{"compound": "CaCl2-type O₂V", "space_group": "Pnnm, #58", "method": "PBE", "DOS near EF (about ±0.4 eV) [states/eV per atom]": 0.545, "electron spin polarization in an energy window around EF [%]": 85.44, "largest atomic spin magnetic moment [Bohr magnetons]": 1.051, "energy per atom referenced to the I4/m structure [meV/atom]": -35.62}
{"compound": "Sn5Si7", "space_group": "Cm", "system": "on the lattice of Ge5Si7", "method": "PBEsol", "DOS near EF (about ±0.4 eV) [states/eV per atom]": 0.089}
{"compound": "C₃Si₂Ta", "space_group": "P3m1, #156", "method": "PBE", "DOS near EF (about ±0.4 eV) [states/eV per atom]": 0.286}
{"compound": "Al₂C₃N₃Ti₈", "space_group": "P3m1, #156", "method": "PBE", "DOS near EF (about ±0.4 eV) [states/eV per atom]": 0.436}
{"compound": "Cl₆CrK₃Na", "space_group": "R3̄m, #166", "system": "under an applied pressure of 2 GPa", "method": "PBEsol", "DOS near EF (about ±0.4 eV) [states/eV per atom]": 0.224, "electron spin polarization in an energy window around EF [%]": 100, "largest atomic spin magnetic moment [Bohr magnetons]": 3.580}
{"compound": "O₄TaV", "space_group": "P4̄2₁m, #113", "system": "FM", "method": "PBEsol", "DOS near EF (about ±0.4 eV) [states/eV per atom]": 0.340, "electron spin polarization in an energy window around EF [%]": 92.81, "largest atomic spin magnetic moment [Bohr magnetons]": 1.726}
{"compound": "InSn₂", "space_group": "P2, #3", "method": "r²SCAN", "remark": "doubtful", "DOS near EF (about ±0.4 eV) [states/eV per atom]": 0.480}
{"compound": "MoN₂V", "space_group": "P3̄m1, #164", "method": "r²SCAN", "DOS near EF (about ±0.4 eV) [states/eV per atom]": 0.471}